Simulation summary

Q: What does RPBE//r²SCAN+rVV10 give for the reaction Mo(NtBu)2(NMe2)2 → Mo(NtBu)(NMe2)2* + NtBu* (Mo(NtBu)2(NMe2)2 = bis(tert-butylimido)bis(dimethylamido)molybdenum) on bare Mo(110) surface (1.54 nm² cell) (remark: not checked against measurements)?
A: The reaction energy from the separated reactants to the adsorbed products is -1.39 eV.

Q: What does DFT (r2SCAN) give for a vacancy–F defect pair (Vac_Ga–F_i) in wurtzite GaN (charge -2, Cs symmetry, local vibrational mode: the only one, mainly a stretch of N-F)?
A: The harmonic ¹⁴N → ¹⁵N isotope shift for an N atom 1.46 Å from the defect F atom is -15.9 cm^-1.

Task: estimate the binary-encounter-Bethe (BEB) theory on Hartree-Fock orbitals with an ωB97M-V threshold result for gaseous Ir(CO)(NH3) (name: ammine(carbonyl)iridium) (remark: not checked against measurements; Hartree-Fock's electronic state may differ from DFT's).
Answer: total electron impact ionisation cross-section at 8 eV 0.0766 Å², total electron impact ionisation cross-section at 10 eV 0.688 Å², total electron impact ionisation cross-section at 12 eV 1.78 Å², total electron impact ionisation cross-section at 15 eV 3.29 Å², total electron impact ionisation cross-section at 20 eV 5.63 Å² and total electron impact ionisation cross-section at 30 eV 9.17 Å²

Task: estimate the DFT (r2SCAN) result for a Si–H defect pair (Si_Al–H_i) in α-Al2O3 (charge -1, C3 symmetry).
Answer: H–Si bond length at the defect 1.403 Å and total spin magnetic moment 1 μB

Q: What does HSE06 on r²SCAN geometries give for ordered Mg-for-Ga substitution (1 per 8 Ga sites) in GaAs [F-43m, #216] (neutral Ga7MgAs8 cell of symmetry F-43m, in shear on (111) along [11-2], other stresses relaxed) (remark: not checked against measurements; a rough estimate, from a coarse k-mesh; earlier instabilities weren't tested)?
A: The ideal shear strength (estimated at the r2SCAN peak strain) is 5.26 GPa.

Task: estimate the DFT (LDA) result for Tm-doped polar orthorhombic ZrO2 (Pca2₁) with Tm on 12.5% of cation sites and charge-compensating vacancies on 3.12% of O sites (stress-free, one quasi-random Zr28Tm4O62 cell, single domain, axis 1 the long one and 3 along the polarization as counted from fluorite) (remark: not checked against measurements; the polar phase is strongly distorted).
Answer: elastic tensor component C11 354 GPa, elastic tensor component C22 402 GPa, elastic tensor component C33 389 GPa, elastic tensor component C23 145 GPa, elastic tensor component C13 122 GPa and elastic tensor component C12 153 GPa

Task: estimate the RPBE on rescaled r²SCAN geometries result for a freestanding 0.51-nm-thick (10-10)-oriented thin film of TaN [P-6m2, #187] (4 atomic layers, unlike faces with the top one Ta-terminated) (remark: not checked against measurements).
Answer: per-atom excess energy E_exc vs. bulk (0 K) 0.668 eV/atom and (E − E_bulk)/A at 0 K (A the nominal surface area) 2.48 J/m2

Q: What does scalar-relativistic r²SCAN give for the chromium–silver neutral-atom pair in isolation (lowest electronic state found, positive if the Ag end is positive)?
A: The dipole moment at a separation of 0.6 Å is -2.75 D, the dipole moment at a separation of 0.7 Å is -2.25 D, the dipole moment at a separation of 0.8 Å is -2.24 D, the dipole moment at a separation of 0.9 Å is -2.44 D, the dipole moment at a separation of 1 Å is -2.61 D and the dipole moment at a separation of 1.1 Å is -2.62 D.

Task: estimate the RPBE on rescaled rev-vdW-DF2 geometries result for one In atom filling a single Ta vacancy 1.2 Å beneath the Si-terminated (10-12) facet of TaSi2 (In relaxes off the site) (remark: the same calculation in rev-vdW-DF2 missed its lab check on pure metals).
Answer: substitution energy E_sub with InH3 gas minus 3/2 H2 as the In reservoir and solid Ta as the Ta reservoir -0.25 eV and impurity segregation energy, E(this site) − E(same site type 4.2 Å deep) -3.00 eV

Q: What does HSE06 on r²SCAN geometries give for a Zn atom (bonded to 4 O; 3.11 Å from the defect) at an O vacancy holding two H (charge +2; as one H on metal and a hydroxyl; the missing O was bonded to 1 In, 1 Ga and 1 Zn; nearest metals Ga at 1.6 Å, Zn at 2.0 Å, Zn at 3.0 Å, In at 3.0 Å and In at 3.6 Å) in low-density non-crystalline InGaZnO4 (mass density 5.24 g/cm³) (remark: such values missed their lab check; a learned potential made the glass)?
A: The ⁶⁷Zn NMR quadrupolar coupling parameter C_Q is 32.3 MHz.

Q: What does r²SCAN+rVV10 give for the Na interstitial (Na_i) in alpha-GeTe (remark: this charge state isn't settled)?
A: The nearest-neighbour Na–Te distance, charge state -1 is 2.79 Å.

Task: estimate the ωB97M-V//r²SCAN+rVV10 result for MoO2Cl2 adsorbed on a full inhibitor layer of ethanol (bound by EtOH + OH* → C2H5O* + H2O; 4.1 per nm²), less one molecule per cell, on a-TiO2 slab with 4.1 surface OH per nm² (1.46 nm² cell) (remark: not checked against measurements; one patch of a glass that a learned potential made).
Answer: molecular E_ads, negative for exothermic adsorption -1.36 eV

Q: What does scalar-relativistic LDA give for the calcium–zirconium neutral-atom pair in isolation (lowest electronic state found, head-on collision, by centre-of-mass energy) (remark: not checked against measurements)?
A: The r_min at 1000 eV is 0.562 Å and the r_min at 3000 eV is 0.3857 Å.

Task: estimate the PBEsol + dilute-defect thermodynamics result for a Zr-on-Si antisite defect (Zr_Si) in ZrSi2 [Cmcm, #63] (site of multiplicity 4 and symmetry m2m, lowest such form found) (remark: not checked against measurements).
Answer: Arrhenius formation energy at 300 °C at exact stoichiometry 3.99 eV, effective formation energy at 300 °C with 0.2 at.% excess Si 5.80 eV and effective formation energy at 300 °C with 0.2 at.% excess Zr 0.21 eV

Q: What does rev-vdW-DF2 give for the dissociation of adsorbed CNH into adsorbed CN and adsorbed H on the Ru/Si-terminated (110) surface of CsCl-type RuSi (remark: not checked against measurements)?
A: The ΔEr (each adsorbed species calculated separately) is 0.45 eV.

Task: estimate the r²SCAN+rVV10//rev-vdW-DF2 result for the reaction cyclo[CH(SiH)CHCHCHCH]* → (Cp)* + SiH* on Si-terminated MnP-type RhSi(011) (axes b < a < c) (remark: the same calculation in rev-vdW-DF2 missed its lab check).
Answer: forward activation barrier from the adsorbed reactant 0.69 eV

Q: What does r²SCAN-D4//ωB97X-D3(BJ) give for the gas-phase dissociative ionization e⁻ + SeMeBr → SeMe⁺ + Br + 2 e⁻ (remark: not checked against measurements)?
A: The thermodynamic threshold energy at 0 K is 11.04 eV.

Task: estimate the ωB97M-V//ωB97X-D3(BJ) result for the gas-phase dissociation NbCl4(NHMe)⁺ → NbCl4⁺ + NHMe (remark: not checked against measurements; the ion is at best metastable).
Answer: ΔE of dissociation at 0 K 1.61 eV

Task: estimate the transition-state theory on ωB97M-V//r²SCAN+rVV10 result for the reaction Si-H* + Hf(NEtMe)4 → Si-NEtMe* + HfH(NEtMe)3 (Hf(NEtMe)4 = tetrakis(ethylmethylamido)hafnium) on silicon (100) surface, 2×1 dimer reconstruction, with one hydrogen atom on each dimer atom (1.18 nm² cell, gas at 10 Pa) (remark: r2SCAN+rVV10 missed its lab check on sticking probabilities; a higher saddle may lie on the way; an unconfirmed saddle; crowded by its periodic images; from a constrained structure, not a true saddle; with estimated vibrations).
Answer: log10[k(250 °C)/s⁻¹] for the adsorbed precursor state reacting 0.6

Task: estimate the DFT (r2SCAN) result for a Ga atom (bonded to 5 O; 2.86 Å from the defect) at interstitial H (charge -1; as H on metal; nearest metals Zn at 1.6 Å, Ga at 2.2 Å, Zn at 2.7 Å, Ga at 2.9 Å and In at 3.0 Å) in a-InGaZnO (In:Ga:Zn = 1:3:2) (remark: such values missed their lab check; a learned potential made the glass; usually not the lowest form at this charge).
Answer: ⁷¹Ga QCC (C_Q) -11.9 MHz and electric-field-gradient (EFG) asymmetry η 0.66

Task: estimate the DFT (r2SCAN) result for a Ga atom (neighbours O at 1.81, 1.85 and 1.97 Å; nearest metal Ga at 2.87 Å; 1.75 Å from the defect) with the most spin in its sphere at an O vacancy (charge +1; the missing O was bonded to 1 In and 2 Ga; nearest metals Ga at 1.7 Å, In at 2.0 Å, Ga at 2.4 Å, Zn at 2.7 Å and Ga at 3.6 Å) in a-InGaZnO (In:Ga:Zn = 1:2:1) (remark: not checked against measurements; a learned potential made the glass; this method's Ga and In couplings were 30 to 70% too small in two measured radicals; the isotropic part lacks core polarization; this form is never the stable one in HSE06).
Answer: ⁶⁹Ga isotropic HFC constant 1510 MHz, principal hyperfine parameter Aii(⁶⁹Ga), smallest by absolute value 1449 MHz, ⁶⁹Ga hyperfine principal value (intermediate in magnitude) 1452 MHz and largest-magnitude ⁶⁹Ga A-tensor principal component 1630 MHz

Task: estimate the ωB97X-D3(BJ) result for gaseous SiCl(NH2)3⁻ (doublet, in loosely held pieces, anion of: triaminochlorosilane) (remark: the ion is at best metastable).
Answer: energy of zero-point vibrations 2.173 eV

Task: estimate the rev-vdW-DF2 on r²SCAN+rVV10 geometries result for the reaction Ge-O + H2 → Ge-H + H-O of one molecule with one Ge-O bond in GeO2 in the amorphous state (lowest found in a search over such bonds) (remark: the same calculation in r2SCAN+rVV10 missed its lab check on reaction energies; a learned potential made the glass; reducing the cations instead may be far more favourable).
Answer: product-state energy with the free molecule plus empty glass as the zero of energy (negative = more stable) -0.77 eV

Q: What does ωB97M-V//ωB97X-D3(BJ) give for the reaction RuBr(CO)2(g) + e⁻ → Ru(CO)2⁻(g) + Br(g) (remark: not checked against measurements)?
A: The thermodynamic threshold energy at 0 K is 2.25 eV.

Task: estimate the binary-encounter-Bethe (BEB) theory on Hartree-Fock orbitals with an ωB97M-V threshold result for gaseous Hf(NMe2)3 (name: tris(dimethylamido)hafnium) (remark: not checked against measurements; Hartree-Fock's electronic state may differ from DFT's).
Answer: ionization rate constant Kiz for Maxwellian electrons at Te = 2 eV 2.6e-15 m³/s, ionization rate constant Kiz for Maxwellian electrons at Te = 3 eV 1.1e-14 m³/s, ionization rate constant Kiz for Maxwellian electrons at Te = 5 eV 4.9e-14 m³/s and ionization rate constant Kiz for Maxwellian electrons at Te = 10 eV 2.1e-13 m³/s

Task: estimate the DFT (r2SCAN) result for an O atom (bonded to 3 In and 1 Zn; 2.59 Å from the defect) at an O vacancy holding one H (charge -1; as H on metal; the missing O was bonded to 3 In and 1 Zn; nearest metals In at 1.9 Å, Zn at 2.3 Å, In at 2.3 Å, In at 2.5 Å and In at 3.7 Å) in a-InGaZnO (In:Ga:Zn = 5:1:3) (remark: such values missed their lab check; a learned potential made the glass; it may ionize in a larger cell; metals trap two of the electrons, and in HSE06 such forms are almost never as stable as charge +1; the sign means little, as η is near 1).
Answer: oxygen-17 quadrupolar coupling C_Q -1.29 MHz and electric-field-gradient (EFG) asymmetry η 0.91

Q: What does ωB97X-D3(BJ) give for the gas-phase ligand exchange Pt(CH3)3Cp + AlH3 → PtH(CH3)3 + AlH2Cp?
A: The bond length r(Pt–C) (reactant 1, reacting bond) is 2.32 Å, the BO_Mayer(Pt–C) of the reacting bond in reactant 1 is 1.37, the first reactant's Hirshfeld charge on platinum is 0.49 e, the reacting Al-H bond distance in reactant 2 is 1.59 Å, the Al–H Mayer bond order in the second reactant (reacting bond) is 0.95 and the charge on the aluminum centre in the second reactant by Hirshfeld partitioning is 0.49 e.

Task: estimate the ωB97M(2)//PBE0-D3(BJ) result for the gas-phase reaction GaEt3(NMe3) → GaEt3 + NMe3 (remark: this method missed its lab check).
Answer: bond dissociation energy at 298 K (as an enthalpy) 87.1 kJ/mol

Task: estimate the PBEsol ΔSCF on r²SCAN+rVV10 geometries result for a C atom (in C2H5S; bonded to 2 H, C and S) of the adsorbed product of the step EtSH → SEt* + H* (EtSH dissociates at a bond to H) on pristine Cu(111) (coverage 1.14 per nm²) (remark: its lab check passed, but had no case like this; the product may have lower forms).
Answer: C 1s BE (vs. EF, one-point calibration to experiment) 284.58 eV

Q: What does RPBE + a wind-force scattering model give for the jump of one host Ti atom into a neighboring Ti vacancy in TiSi2 [Cmcm] (3.31 Å jump with fractional vector 0, -0.21, 0.5) (remark: the same calculation in r2SCAN missed its lab check; its sign is often wrong in transition metals)?
A: The electron-wind coefficient K = Z*_wind ρ for current along the jump (negative for a push along the electron flow) is 281 μΩ-cm.

Task: estimate the PBEsol on HSE06 geometries result for a carbon–silicon divacancy (Vac_C–Vac_Si) in 4H-SiC [P6_3mc, #186] (4H polytype, charge -1, spin 1/2, on the quasi-cubic site of C and the quasi-cubic site of Si, about Cs symmetry, nucleus: Si with 4 C at 1.78 to 1.91 Å, 3.69 Å from the atom with the most spin, mean of 2 alike) (remark: a mean over unlike nuclei or directions).
Answer: Voronoi spin population of the atom 0.001 electrons

Q: What does r²SCAN+rVV10 give for pyrrole adsorbed on Si0.5Ge0.5(100)-(2×1), with one H on each dimer atom (coverage 0.82 per nm², intact) (remark: one random arrangement of the alloy)?
A: The net Bader charge of the adsorbate is 0.00 e and the vacuum level shift ΔE_vac due to adsorption is 0.11 eV.